{"formula": "cubic diindium trioxide", "case": "Mn_In center, charge +1, spin 3/2, on the In site with 6 O at a mean 2.18 Å, about S6 symmetry, nucleus: In with 6 O at 2.12 to 2.28 Å, 3.31 Å from the atom with the most spin, mean of 6 alike", "xc": "HSE06", "remark": "the isotropic part lacks core polarization", "isotropic hyperfine coupling constant a_iso for ¹¹⁵In [MHz]": 31.8, "anisotropic ¹¹⁵In hyperfine interaction constant b (A∥ = a + 2b) [MHz]": 1.51}
{"formula": "Cu2O", "sg": "Pn-3m", "case": "interstitial Ru", "xc": "r²SCAN", "remark": "the guest may have taken a host atom's site; this charge state isn't settled", "nearest-neighbour distance d_NN of Ru (neighbour: O), charge +1 [Å]": 1.99}
{"formula": "Ga2O3 with an amorphous structure", "case": "O atom (bonded to 3 Ga; 2.65 Å from the defect) (the lower in coupling of 2 such) at interstitial H (charge -1; as H on metal; nearest metals Ga at 1.6 Å, Ga at 2.8 Å, Ga at 2.9 Å, Ga at 3.0 Å and Ga at 3.2 Å)", "xc": "r²SCAN", "remark": "such values missed their lab check; a learned potential made the glass; usually not the lowest form at this charge; the sign means little, as η is near 1", "C_Q(¹⁷O) [MHz]": 5.00, "electric field gradient asymmetry parameter": 0.93}
{"formula": "amorphous HfO2 with 6.7 OH/nm²", "case": "reaction [C6H5N]H* + HfCp(NMe2)3 → [C6H5N]Hf(C5H5)(NMe2)2* + HNMe2 (HfCp(NMe2)3 = (cyclopentadienyl)tris(dimethylamido)hafnium) at a full inhibitor layer of aniline (bound by aniline + OH* → C6H6N* + H2O; 4.2 per nm²), less one molecule per cell,, 1.19 nm² cell, gas at 10 Pa", "xc": "transition-state theory on optB88-vdW//r2SCAN+rVV10", "remark": "not checked against measurements; an unconfirmed saddle; one patch of a glass that a learned potential made; with estimated vibrations", "common logarithm of the forward reaction rate coefficient (per second, from the adsorbed state) at 250 °C": -6.8}
{"formula": "SiF2N(CH3)2 on the Mo/Si-terminated (110) surface of tetragonal MoSi2", "xc": "RPBE//rev-vdW-DF2", "remark": "the same calculation in rev-vdW-DF2 missed its lab check", "formation energy against CH4(g), NH3(g), SiH4(g), HF(g) and H2(g) [eV]": -0.84}
{"formula": "Si(100)-2×1 fully covered by F-Si-Si-F dimers", "case": "one impact of a neutral 5 eV Cl atom, incident along the normal, on a line that passes 1.31 Å from Si 2.5 Å below the top and 0.63 Å from Si 3.9 Å below the top, slab at 0 K, at the moment of the greatest force on the projectile", "xc": "r2SCAN molecular dynamics", "remark": "one trajectory, not a mean", "force felt by the impacting particle [eV/Å]": 5.7, "projectile distance to the closest silicon atom [Å]": 2.11, "vertical distance of the projectile below the host's top atom (negative above it) [Å]": 0.82}
{"formula": "gas-phase reaction GaF3(AsH3) → GaF3 + AsH3", "xc": "a collision-limit estimate on CCSD(T)//PBE0-D3(BJ)", "remark": "not checked against measurements", "log10 of the upper limit to the high-pressure-limit rate constant (s⁻¹) at 200 °C": 9.2, "log10 of the upper limit to the high-pressure-limit rate constant (s⁻¹) at 300 °C": 10.5, "log10 of the upper limit to the high-pressure-limit rate constant (s⁻¹) at 400 °C": 11.4}
{"formula": "C-type yttrium sesquioxide", "case": "O_i–O_i, in its lowest form at each charge", "xc": "DD-r2SCAN", "remark": "the pair may not be bound; the supercell may bias an open shell's anisotropy; not checked against measurements", "lowest diagonal component of the elastic dipole tensor in its principal axes, for charge state +2 and a Fermi level at the valence band edge (positive if it swells the crystal) [eV]": 11.2, "intermediate principal double-force moment of the defect (elastic dipole, positive = expansive), charge +2, Fermi level at the top of the valence band [eV]": 18.9, "maximum eigenvalue of the elastic dipole tensor P_ij for q = +2 and E_F = E_VBM (positive = expansive) [eV]": 24.8}
{"formula": "rutile MgF2", "sg": "P42/mnm", "case": "Cu on Mg's site", "xc": "DD-RSH-CAM", "remark": "this charge state isn't settled", "nearest-neighbour distance d_NN of Cu (neighbour: F), charge +1 [Å]": 1.86, "displacement of Cu from the lattice site in charge state +1 [Å]": 0.00, "nearest-neighbour distance d_NN of Cu (neighbour: F), charge 0 [Å]": 1.93, "displacement of Cu from the lattice site in charge state 0 [Å]": 0.00, "nearest-neighbour distance d_NN of Cu (neighbour: F), charge -1 [Å]": 2.14, "displacement of Cu from the lattice site in charge state -1 [Å]": 0.01}
{"formula": "wurtzite zinc monoxide", "sg": "P63mc", "case": "Cr_Zn center, charge +2, spin 1, about C3v symmetry, nucleus: O with 4 Zn at 1.94 to 1.99 Å, 3.79 Å from the atom with the most spin, mean of 6 alike", "xc": "r2SCAN on HSE06 geometries", "remark": "in a test radical the isotropic part was over 25% off the all-electron value", "Fermi contact hyperfine coupling a_iso of ¹⁷O [MHz]": -0.72, "oxygen-17 anisotropic hyperfine constant b, defined by A∥ = a + 2b [MHz]": -0.20}
{"formula": "amorphous In-Ga-Zn oxide (In:Ga:Zn = 10:1:1)", "case": "O atom (bonded to 3 In and 1 Zn; 2.88 Å from the defect) at an O vacancy holding one H (charge -1; as H on metal; the missing O was bonded to 3 In; nearest metals Ga at 1.6 Å, In at 2.1 Å, In at 2.1 Å, In at 2.2 Å and In at 3.9 Å)", "xc": "r²SCAN", "remark": "not checked against measurements; a learned potential made the glass; it may ionize in a larger cell; metals trap two of the electrons, and in HSE06 such forms are almost never as stable as charge +1; without the cell's charged background, about 0.2 eV higher per unit of positive charge; with the core hole its sign may differ", "O 1s binding energy shift without final-state effects, relative to the O average in the defect-free film [eV]": 0.25, "ΔE_B(O 1s, initial state) with respect to the same site in the defect-free cell [eV]": -0.02}
{"formula": "monoclinic zirconium(IV) oxide", "sg": "P21/c", "case": "Ge_Zr center, net spin 1 μB at charge +1 and 0 μB at charge 0", "xc": "HISS", "offset ΔQ of the potential energy curve minima for charge states +1 and 0 [amu^½ Å]": 2.58, "ΔR_max between charge states +1 and 0 [Å]": 0.14}
{"formula": "tetragonal (P42/nmc) Hf0.5Zr0.5O2 co-doped with Gd on 6.25% and Si on 3.12% of the cation sites, with compensating vacancies on 1.56% of the O sites", "case": "stress-free, one quasi-random Zr15Hf14Gd2SiO63 cell", "xc": "LDA", "remark": "the same calculation in r2SCAN+rVV10 missed its lab check", "E − E_Pca2_1 [meV per formula unit]": -31.8}
{"formula": "4H-carborundum", "case": "Mg_Si–Mg_Si, 4H polytype, charge -1, C1 but nearly Cs symmetry, atom: the defect's Mg, with 4 C as neighbours", "xc": "r²SCAN", "remark": "the ground state's spin is unsure; a nearby empty level may soften the modes too much", "highest single-atom vibrational wavenumber with all other atoms frozen [cm^-1]": 397, "middle principal Einstein frequency of the atom with the rest of the lattice held fixed [cm^-1]": 361, "lowest vibrational wavenumber from the single-atom partial Hessian (all other atoms frozen) [cm^-1]": 345}
{"formula": "gaseous In(SiMe3)Cl2", "case": "name: dichloro(trimethylsilyl)indium", "xc": "ωB97M-V//ωB97X-D3(BJ)", "remark": "not checked against measurements", "ionisation energy (vertical) [eV]": 9.49, "adiabatic ionisation energy [eV]": 8.68, "electron affinity at the fixed neutral geometry [eV]": 0.42, "EA_ad [eV]": 1.52, "vertical electron detachment energy of the anion [eV]": 2.48}
{"formula": "H-decorated O vacancy near the interface of amorphous Al2O3 on amorphous InGaZn4O7", "case": "0.1 Å into the amorphous Al2O3 from interface 1", "xc": "HISS", "remark": "one site in one model; a metastable level in HSE06; the glass itself may hold the carrier; the passivant doesn't stay bonded at the defect; includes a wider rearrangement of the stack; its depth differs with its charge; the same calculation in HSE06 missed its lab check", "thermodynamic charge-state transition energy (+2/+1) measured from the valence band top of amorphous InGaZn4O7 [eV]": 0.79}
{"formula": "an extra Al atom in amorphous SiOₓ with x = 1.5", "case": "charge 0, mean over cells' lowest sites", "xc": "DD-PBE0 on r2SCAN geometries", "remark": "not checked against measurements; the glass is a bond-switching model", "solution energy relative to an isolated Al atom [eV]": -1.87}
{"formula": "aqueous conversion of [WO2(C6H4O2)(OH)(H2O)]⁻ (distorted octahedral, singlet, ligand bound by 2 phenolic O) to [WO2(C6H4O2)(OH)]⁻ (trigonal bipyramidal, singlet, ligand bound by 2 phenolic O)", "case": "balanced by liquid water; ligand, in any protonation state: catecholate", "xc": "PBE0-D3(BJ)/SMD//B3LYP-D4 with no outer waters", "remark": "not checked against measurements", "ΔG°(25 °C) [kJ/mol]": -8.3}
{"formula": "Al2O3(0001) (α phase, clean surface)", "case": "ordered monolayer of the amine C6H7N (R-NH2 → RNH2*, R = phenyl)", "xc": "BEEF-vdW on rev-vdW-DF2 geometries", "remark": "this kind of calculation missed its lab check", "SAM packing density with the lowest energy per adsorbate (2.56 vs 3.41 vs 5.11) [molecules/nm²]": 3.41}
{"formula": "amorphous TiO2 with 4.1 OH per nm²", "case": "reaction O-H* + Ru(EtCp)2 → O-Ru(EtCp)* + EtCpH (Ru(EtCp)2 = bis(ethylcyclopentadienyl)ruthenium) at a full inhibitor layer of bis(dimethylamino)dimethylsilane (bound by SiMe2(NMe2)2 + H* → SiC4H12N* + C2H7N; 2.0 per nm²), 1.46 nm² cell, gas at 10 Pa", "xc": "transition-state theory on HSE06-D3(BJ)//r2SCAN+rVV10", "remark": "not checked against measurements; no saddle was found; one patch of a glass that a learned potential made; the products lie above the transition state; with estimated vibrations", "log10 of the fraction of impinging molecules that react at 250 °C": -19.4}
{"formula": "dissociative electron ionisation of an isolated MoBr2(CO)4 molecule giving neutral MoBr(CO)4, Br⁺ and 2 outgoing electrons", "xc": "PBE0-D3(BJ)//ωB97X-D3(BJ)", "remark": "not checked against measurements", "thermochemical threshold at 0 K [eV]": 14.29}
{"formula": "molybdenum (Mo)", "sg": "Im-3m", "case": "migration of the Mn_Mo–Va_Mo pair, path: the lowest for long-range travel", "xc": "r²SCAN", "remark": "a rival form or path lies close; the same calculation in PBEsol missed its lab check", "pressure derivative of the migration barrier, dE_m/dP [Å^3]": -0.7, "dE_m/dε for in-plane biaxial strain, (110) plane (ε > 0 in tension, min. over orientations) [meV/%]": -40, "rate of change of the diffusion barrier with equibiaxial tensile strain in the (110) plane, highest value over orientations [meV/%]": 55, "lowest (signed) strain coefficient of the migration energy among orientations, under uniaxial tension along [100] [meV/%]": -13, "upper limit over orientations of the slope of hopping barrier versus tensile strain, uniaxial loading along [100] [meV/%]": 15}
{"formula": "SiCl2 adsorbed on Ru(0001)", "xc": "rev-vdW-DF2", "remark": "this method missed its lab check", "energy of adsorption (negative = exothermic) [eV]": -3.36, "formation energy E_f with respect to gaseous HCl, SiH4 and H2 [eV]": -3.55}
{"formula": "gaseous Pd(CO)", "case": "name: carbonylpalladium", "xc": "B2GP-PLYP-D3(BJ)//ωB97X-D3(BJ)", "remark": "not checked against measurements", "ionisation energy (vertical) [eV]": 8.77, "adiabatic ionisation energy [eV]": 8.69, "electron affinity at the fixed neutral geometry [eV]": 0.47, "EA_ad [eV]": 0.53, "vertical electron detachment energy of the anion [eV]": 0.51}
{"formula": "W in place of one Si atom 4.2 Å below the Si-terminated MnP-type RhSi(011) surface", "case": "axes b < a < c", "xc": "RPBE on rescaled rev-vdW-DF2 geometries", "remark": "the same calculation in rev-vdW-DF2 missed its lab check on pure metals; a whole plane shifted sideways, so it may depend on the slab's size", "formation energy of substitutional W on the Si site (referenced to the elemental solids) [eV]": 3.30}
{"formula": "(100) surface of Si0.5Ge0.5 with each dimer capped by OH at silicon and H at germanium, the groups alternating sides along the row", "case": "O atom (bonded to Mo; one of 2 alike) of intact adsorbed MoO2Cl2, coverage 0.82 per nm²", "xc": "r2SCAN+rVV10", "remark": "one random arrangement of the alloy; at best metastable, as a reacted form is lower", "O–Mo bond length [Å]": 1.67, "height above the topmost non-hydrogen atom of the adsorbate-free surface [Å]": 2.9}
{"formula": "ZrO2 (polar orthorhombic Pca2₁) doped with Mn on 9.38% of the cation sublattice and charge-balanced by vacancies on 4.69% of O sites", "case": "stress-free, one quasi-random Zr29Mn3O61 cell, uniform polarization reversal with oxygen crossing the cation planes, through Pbcm", "xc": "r²SCAN", "remark": "the same calculation in r2SCAN+rVV10 missed its lab check; a more distorted form of the stress-free polar phase is lower; real films switch at far lower fields", "homogeneous-switching coercive field from the path's steepest slope, forward [MV/cm]": 17.5, "E_c (intrinsic, max. path slope, backward) [MV/cm]": 12.7}
{"formula": "beta-Si3N4", "sg": "P63/m", "case": "Mg on Si's site, charge -1, spin 1/2, about Cs symmetry, nucleus: Si with 4 N at 1.72 to 1.74 Å, 1.74 Å from the atom with the most spin, mean of 2 alike", "xc": "PBEsol on HSE06 geometries", "site spin magnetisation (Voronoi-cell integration) [electrons]": 0.005}
{"formula": "the reactant complex of the gas-phase reaction Hf(MeCp)2(CH3)2 + HOSiH2OSiH2OH → Hf(OSiH2OSiH2OH)(MeCp)(CH3)2 + MeCpH", "case": "singlet; path: direct proton transfer from the second OH; second reactant: a molecular model of a pair of neighbouring silanols; surface modeled: silica; MeCpH: 1-methylcyclopentadiene", "xc": "PW6B95-D3(BJ)//ωB97X-D3(BJ)", "remark": "not checked against measurements", "H_rel (298 K, separated reactants as zero) [kJ/mol]": -33.8}
{"formula": "gaseous N2H4", "case": "10 Pa in 100 Pa of N2", "xc": "unimolecular rate theory on ωB97M(2)//PBE0-D3(BJ)", "remark": "the same calculation in ωB97M-V missed its lab check on main-group rates; faster routes may be missing", "common logarithm of the upper bound to the total one-step unimolecular thermal decomposition rate in s⁻¹ at 100 °C": -24.8, "common logarithm of the upper bound to the total one-step unimolecular thermal decomposition rate in s⁻¹ at 200 °C": -16.8, "common logarithm of the upper bound to the total one-step unimolecular thermal decomposition rate in s⁻¹ at 300 °C": -11.7, "common logarithm of the upper bound to the total one-step unimolecular thermal decomposition rate in s⁻¹ at 400 °C": -8.1, "temperature where the upper bound to the summed rate of one-step unimolecular decomposition pathways equals 0.01 s⁻¹ [°C]": 695}
{"formula": "free pair of neutral copper and rhenium atoms", "case": "lowest electronic state found, head-on collision, by centre-of-mass energy", "xc": "scalar-relativistic MP2", "remark": "not checked against measurements; lacks spin-orbit coupling, which matters here", "minimum internuclear distance at a collision energy of 1 eV [Å]": 1.918, "minimum internuclear distance at a collision energy of 3 eV [Å]": 1.791, "minimum internuclear distance at a collision energy of 30 eV [Å]": 1.341}
{"formula": "Hf0.25Zr0.75O2 in the polar orthorhombic phase (space group Pca2_1, No. 29) with uncompensated V_O on 1.56% of O sites", "case": "stress-free, one quasi-random Zr24Hf8O63 cell, single domain, axis 1 the long one and 3 along the polarization as counted from fluorite", "xc": "HSE06", "remark": "not checked against measurements", "elastic stiffness coefficient c11 (Voigt notation) [GPa]": 361, "elastic stiffness coefficient c22 (Voigt notation) [GPa]": 401, "elastic stiffness coefficient c33 (Voigt notation) [GPa]": 386, "elastic stiffness coefficient c23 (Voigt notation) [GPa]": 128, "elastic stiffness coefficient c13 (Voigt notation) [GPa]": 103, "elastic stiffness coefficient c12 (Voigt notation) [GPa]": 140}